Computed values

Formula, Symmetry, Case, Theory, Remark, Result
single Pt atom on freestanding pristine monolayer 1H-NbS₂, -, -, r2SCAN+rVV10 on rev-vdW-DF2 geometries, "this method missed its lab check; noisy, as this method makes the sheet falsely magnetic", "depth of the deepest binding site below the free-atom energy (positive if bound) 4.08 eV; energy of the transition state for crossing the sheet, with the free atom as zero -1.56 eV"
Cu, No. 225, "substitutional Cl-F pair (both on Cu sites), 108-site supercell, 2.67 Å apart, on lattice sites 2.53 Å apart, sharing no host neighbours", RPBE on rescaled r2SCAN geometries, the same calculation in r2SCAN missed its lab check on indium's pairs in Cu and Ag, "E_bind (> 0 attractive, < 0 repulsive) 0.679 eV"
one Re atom on free-standing pristine monolayer 1T-HfSe2, -, -, RPBE on r2SCAN+rVV10 geometries, the same calculation in r2SCAN+rVV10 missed its lab check; may not be converged; a second code binds it more weakly, "depth of the deepest binding site below the free-atom energy (positive if bound) 3.25 eV; energy of the transition state for crossing the sheet, with the free atom as zero -2.12 eV"
single cobalt adatom on suspended monolayer HfSe₂ (1T polytype) without defects, -, -, rev-vdW-DF2 on r2SCAN+rVV10 geometries, the same calculation in r2SCAN+rVV10 missed its lab check, "depth of the deepest binding site below the free-atom energy (positive if bound) 4.00 eV; energy of the transition state for crossing the sheet, with the free atom as zero -2.38 eV"
Al, No. 225, "Mn_Al + O_i defect complex, supercell, N_sites = 108", PBEsol on rescaled r2SCAN geometries, "not checked against measurements; takes r2SCAN's k-mesh correction, which is too large for this functional; may not be converged with the k-mesh", binding energy of the lowest-energy configuration found (positive = attractive) 0.052 eV
one Re atom on a free-standing h-BN monolayer with a four-atom vacancy (one B atom plus its three nearest neighbors removed), -, -, HSE06+rVV10 on r2SCAN+rVV10 geometries, the same calculation in r2SCAN+rVV10 missed its lab check; a second code binds it more weakly, depth of the deepest binding site below the free-atom energy (positive if bound) 3.65 eV
single zirconium adatom on suspended monolayer PtS₂ (1T polytype) without defects, -, -, r2SCAN+rVV10, this method missed its lab check, "depth of the deepest binding site below the free-atom energy (positive if bound) 7.69 eV; energy of the transition state for crossing the sheet, with the free atom as zero -4.74 eV; lowest-energy-site energy with respect to bulk zirconium -1.73 eV; formation energy of the pass-through transition state, referenced to bulk Zr 1.22 eV"
single gold adatom on suspended monolayer PtSe₂ (1T polytype) without defects, -, -, rev-vdW-DF2 on r2SCAN+rVV10 geometries, the same calculation in r2SCAN+rVV10 missed its lab check, "depth of the deepest binding site below the free-atom energy (positive if bound) 1.39 eV; energy of the transition state for crossing the sheet, with the free atom as zero 1.00 eV"
Sr adatom on free-standing graphene with a divacancy, -, -, HSE06+rVV10 on r2SCAN+rVV10 geometries, the same calculation in r2SCAN+rVV10 missed its lab check, "depth of the deepest binding site below the free-atom energy (positive if bound) 3.22 eV; energy of the transition state for crossing the sheet, with the free atom as zero 1.76 eV; most favorable site energy, adatom on the perfect sheet as reference -2.20 eV; relative energy of the pass-through transition state (zero: adatom on pristine sheet) 2.78 eV"
"one Fe atom on suspended single-layer 1H-MoTe₂ with two vertically aligned Te vacancies, one per face", -, -, r2SCAN+rVV10, this method missed its lab check, "depth of the deepest binding site below the free-atom energy (positive if bound) 3.74 eV; energy of the transition state for crossing the sheet, with the free atom as zero -2.94 eV; lowest-energy-site energy with respect to bulk iron 1.15 eV; formation energy of the pass-through transition state, referenced to bulk Fe 1.94 eV; most favorable site energy, adatom on the perfect sheet as reference -2.20 eV; relative energy of the pass-through transition state (zero: adatom on pristine sheet) -1.40 eV"
"lone molybdenum (Mo) atom on free-standing monolayer h-BN with an isolated B vacancy, lattice stretched 2% in both in-plane directions", -, -, HSE06+rVV10 on r2SCAN+rVV10 geometries, the same calculation in r2SCAN+rVV10 missed its lab check, "depth of the deepest binding site below the free-atom energy (positive if bound) 9.58 eV; energy of the transition state for crossing the sheet, with the free atom as zero -7.92 eV; most favorable site energy, adatom on the perfect sheet as reference -9.34 eV; relative energy of the pass-through transition state (zero: adatom on pristine sheet) -7.68 eV"
isolated Ti atom on a suspended pristine GaSe monolayer, -, -, rev-vdW-DF2 on r2SCAN+rVV10 geometries, the same calculation in r2SCAN+rVV10 missed its lab check; a lower state that displaces an atom of the sheet isn't counted, depth of the deepest binding site below the free-atom energy (positive if bound) 2.99 eV
one Ir atom on free-standing monolayer 1H-WS2 with O in place of one S of the upper face, -, -, rev-vdW-DF2 on r2SCAN+rVV10 geometries, the same calculation in r2SCAN+rVV10 missed its lab check; a lower state that displaces an atom of the sheet isn't counted, "depth of the deepest binding site below the free-atom energy (positive if bound) 3.08 eV; most favorable site energy, adatom on the perfect sheet as reference 0.00 eV"
Co, Fm-3m, "Mn-Mn pair (Mn on Co's site), 108-site supercell", RPBE on rescaled r2SCAN geometries, the same calculation in r2SCAN missed its lab check on indium's pairs in Cu and Ag, binding energy of the lowest-energy configuration found (positive = attractive) -0.011 eV
single manganese adatom on suspended monolayer HfS₂ (1T polytype) without defects, -, -, RPBE on r2SCAN+rVV10 geometries, the same calculation in r2SCAN+rVV10 missed its lab check; may not be converged, "depth of the deepest binding site below the free-atom energy (positive if bound) 2.03 eV; energy of the transition state for crossing the sheet, with the free atom as zero 0.72 eV"
"single Li atom on Se-deficient freestanding monolayer 1T-PtSe₂, with a closest pair of Se atoms removed from the top and bottom surfaces", -, -, rev-vdW-DF2 on r2SCAN+rVV10 geometries, the same calculation in r2SCAN+rVV10 missed its lab check, "depth of the deepest binding site below the free-atom energy (positive if bound) 2.86 eV; most favorable site energy, adatom on the perfect sheet as reference -0.85 eV"
"one W atom on free-standing monolayer h-BN with a single B vacancy, at 4% biaxial tension", -, -, RPBE on r2SCAN+rVV10 geometries, the same calculation in r2SCAN+rVV10 missed its lab check, "depth of the deepest binding site below the free-atom energy (positive if bound) 9.89 eV; energy of the transition state for crossing the sheet, with the free atom as zero -9.09 eV; most favorable site energy, adatom on the perfect sheet as reference -9.95 eV; relative energy of the pass-through transition state (zero: adatom on pristine sheet) -9.15 eV"
one Sb atom on free-standing monolayer 1H-MoSe2 with one Se vacancy in the upper face, -, -, HSE06+rVV10 on r2SCAN+rVV10 geometries, the same calculation in r2SCAN+rVV10 missed its lab check, "depth of the deepest binding site below the free-atom energy (positive if bound) 3.99 eV; energy of the transition state for crossing the sheet, with the free atom as zero 2.53 eV; most favorable site energy, adatom on the perfect sheet as reference -3.64 eV; relative energy of the pass-through transition state (zero: adatom on pristine sheet) 2.88 eV"
Bi adatom on freestanding h-BN monolayer with one missing hexagonal ring (six atoms), -, -, HSE06+rVV10 on r2SCAN+rVV10 geometries, the same calculation in r2SCAN+rVV10 missed its lab check, "depth of the deepest binding site below the free-atom energy (positive if bound) 4.65 eV; most favorable site energy, adatom on the perfect sheet as reference -4.46 eV"
single Ga atom on freestanding pristine hexagonal bilayer SiO₂, -, -, rev-vdW-DF2 on r2SCAN+rVV10 geometries, the same calculation in r2SCAN+rVV10 missed its lab check, "depth of the deepest binding site below the free-atom energy (positive if bound) 0.20 eV; energy of the transition state for crossing the sheet, with the free atom as zero 0.71 eV"
"one Zn atom on suspended single-layer 1H-MoSe₂ with two vertically aligned Se vacancies, one per face", -, -, HSE06+rVV10 on r2SCAN+rVV10 geometries, the same calculation in r2SCAN+rVV10 missed its lab check, "depth of the deepest binding site below the free-atom energy (positive if bound) 0.89 eV; energy of the transition state for crossing the sheet, with the free atom as zero 0.94 eV; most favorable site energy, adatom on the perfect sheet as reference -0.66 eV; relative energy of the pass-through transition state (zero: adatom on pristine sheet) 1.17 eV"
one V atom on suspended single-layer h-BN with a double vacancy, -, -, RPBE on r2SCAN+rVV10 geometries, the same calculation in r2SCAN+rVV10 missed its lab check, "depth of the deepest binding site below the free-atom energy (positive if bound) 7.50 eV; energy of the transition state for crossing the sheet, with the free atom as zero -6.88 eV; most favorable site energy, adatom on the perfect sheet as reference -7.22 eV; relative energy of the pass-through transition state (zero: adatom on pristine sheet) -6.60 eV"
"one Y atom on suspended single-layer 1H-WS₂ with two vertically aligned S vacancies, one per face", -, -, r2SCAN+rVV10, this method missed its lab check, "depth of the deepest binding site below the free-atom energy (positive if bound) 4.94 eV; energy of the transition state for crossing the sheet, with the free atom as zero 1.10 eV; lowest-energy-site energy with respect to bulk yttrium -0.61 eV; formation energy of the pass-through transition state, referenced to bulk Y 5.43 eV; most favorable site energy, adatom on the perfect sheet as reference -2.97 eV; relative energy of the pass-through transition state (zero: adatom on pristine sheet) 3.08 eV"
one Mn atom on free-standing graphene with a six-atom hole (one ring) whose 6 rim atoms are replaced by N, -, -, rev-vdW-DF2 on r2SCAN+rVV10 geometries, the same calculation in r2SCAN+rVV10 missed its lab check, "depth of the deepest binding site below the free-atom energy (positive if bound) 4.25 eV; most favorable site energy, adatom on the perfect sheet as reference -4.05 eV"
one Ti atom on free-standing monolayer 1H-WS2 with one W vacancy, -, -, RPBE on r2SCAN+rVV10 geometries, the same calculation in r2SCAN+rVV10 missed its lab check, "depth of the deepest binding site below the free-atom energy (positive if bound) 11.35 eV; most favorable site energy, adatom on the perfect sheet as reference -9.81 eV"
lone aluminum atom on a free-standing one-layer 1H-TaS₂ membrane with one missing S atom in the top face, -, -, r2SCAN+rVV10 on rev-vdW-DF2 geometries, "this method missed its lab check; noisy, as this method makes the sheet falsely magnetic", "depth of the deepest binding site below the free-atom energy (positive if bound) 3.47 eV; energy of the transition state for crossing the sheet, with the free atom as zero -0.46 eV; most favorable site energy, adatom on the perfect sheet as reference -0.07 eV; relative energy of the pass-through transition state (zero: adatom on pristine sheet) 2.94 eV"
one Cs atom on free-standing pristine monolayer 1H-NbS2, -, -, r2SCAN+rVV10 on rev-vdW-DF2 geometries, "this method missed its lab check; noisy, as this method makes the sheet falsely magnetic", "depth of the deepest binding site below the free-atom energy (positive if bound) 3.87 eV; energy of the transition state for crossing the sheet, with the free atom as zero 10.91 eV"
isolated Sc adatom on free-standing graphene containing a Stone-Wales defect, -, -, r2SCAN+rVV10, this method missed its lab check, "depth of the deepest binding site below the free-atom energy (positive if bound) 3.16 eV; energy of the transition state for crossing the sheet, with the free atom as zero 1.34 eV; lowest-energy-site energy with respect to bulk scandium 1.04 eV; formation energy of the pass-through transition state, referenced to bulk Sc 5.54 eV; most favorable site energy, adatom on the perfect sheet as reference -1.60 eV; relative energy of the pass-through transition state (zero: adatom on pristine sheet) 2.90 eV"
one Zn atom on free-standing monolayer 1H-WS2 with one W vacancy, -, -, rev-vdW-DF2 on r2SCAN+rVV10 geometries, the same calculation in r2SCAN+rVV10 missed its lab check, "depth of the deepest binding site below the free-atom energy (positive if bound) 2.51 eV; most favorable site energy, adatom on the perfect sheet as reference -2.37 eV"
single Sn adatom on a free-standing h-BN monolayer containing a single N vacancy, -, -, r2SCAN+rVV10, this method missed its lab check, "depth of the deepest binding site below the free-atom energy (positive if bound) 2.82 eV; energy of the transition state for crossing the sheet, with the free atom as zero 2.54 eV; lowest-energy-site energy with respect to bulk tin 0.57 eV; formation energy of the pass-through transition state, referenced to bulk Sn 5.93 eV; most favorable site energy, adatom on the perfect sheet as reference -2.27 eV; relative energy of the pass-through transition state (zero: adatom on pristine sheet) 3.10 eV"
lone aluminum atom on a free-standing one-layer 1H-MoS₂ membrane with one missing S atom in the top face, -, -, rev-vdW-DF2 on r2SCAN+rVV10 geometries, the same calculation in r2SCAN+rVV10 missed its lab check, "depth of the deepest binding site below the free-atom energy (positive if bound) 2.57 eV; energy of the transition state for crossing the sheet, with the free atom as zero 1.60 eV; most favorable site energy, adatom on the perfect sheet as reference -1.07 eV; relative energy of the pass-through transition state (zero: adatom on pristine sheet) 3.10 eV"
single Co atom on freestanding pristine monolayer 1H-WSe₂, -, -, r2SCAN+rVV10, this method missed its lab check, "depth of the deepest binding site below the free-atom energy (positive if bound) 1.71 eV; energy of the transition state for crossing the sheet, with the free atom as zero -0.76 eV; lowest-energy-site energy with respect to bulk cobalt 3.18 eV; formation energy of the pass-through transition state, referenced to bulk Co 4.14 eV"